First-principles data

Within Meep, on r2SCAN with the gap of HSE06, GdPdBi in F-43m is found to have a wire-grid extinction ratio (ER) at λ = 365 nm of 31.0 dB and a pass-axis transmittance of the wire grid at 365 nm of 65 %.

Within DFT-r2SCAN, the (10-11) face of Mn3CoSi4 in R3 is found to have a surface energy σ of 1.81 J/m^2.

Tl2SeCl6 in Fm-3m was studied in HSEsol, where its computed direct gap E_g^dir equals 3.41 eV, its computed electronic band gap E_g with SOC included equals 3.16 eV, its calculated density equals 4.94 g/cc and its energy above the convex hull of competing phases equals 4 meV atom⁻¹.

Within DD-RSH-CAM with spin-orbit coupling, Mg4ZnO5 in C2/m is found to have a computed bandgap difference (lowest direct − fundamental, DD-RSH-CAM) of 0.21 eV.

Within DFT-r2SCAN, K2PdF5 in P4/mmm is found to have a volume of 17.7 Å3/atom.

1T-ZrTe2 was studied in Boltzmann equation in r2SCAN+rVV10, where its off-diagonal fraction κ_OD/κ_L at 300 K (BTE, r2SCAN) equals 1.00 % and its mean relative phonon linewidth at 300 K (BTE, r2SCAN) equals 1.50 %.

Within PBEsol, on the structure from HSEsol, ordered Cd0.25Zn0.75Se in P-43m is found to have an electronic part of the relative permittivity from the PBEsol functional of 7.61.

Within G₀W₀@r2SCAN (with r2SCAN's spin-orbit coupling added), Sr4Ta2O9 in P-3c1 is found to have a computed min. direct gap (G0W0, incl. SOC) of 6.32 eV and a computed E_g,dir − E_g (G0W0+SOC) of 0.00 eV.

Sr3Ge6O9N4 in P3 was studied in Meep, on r2SCAN with the gap of HSE06, where its flat-lens zone efficiency at λ = 365 nm equals 42.9 %.

Cu2BeSiTe4 in I-42m was studied in r2SCAN+rVV10, where its κ_L along the highest-κ direction at 300 K (r2SCAN, BTE) equals 15.83 W m⁻¹ K⁻¹.

NdCoGa5 in P4/mmm was studied in DFT-r2SCAN, where its electrical resistivity of a square nanowire 8 nm wide at 300 K (r2SCAN, with any SOC correction) equals 27.0 μΩ-cm, its r2SCAN Drude scattering time τ of electrons at 300 K, including any SOC correction equals 13.0 fs, its phonon-limited resistivity at 77 K from the Ziman formula (r2SCAN, including any spin-orbit correction) equals 3.00 μΩ-cm, its ħω_p (r2SCAN, incl. any SOC correction) equals 4.74 eV, its (1/ρ)(dρ/dT) of the phonon-limited resistivity at 300 K in r2SCAN with any SOC correction equals 0.354 % per K and its resistivity along the most resistive direction divided by that along the least resistive (r²SCAN, any spin-orbit correction included) equals 2.19.

Within DFT-r2SCAN, the (11-20) face of Mg3In2S6 in R3 is found to have a surface energy σ of 0.54 J/m^2.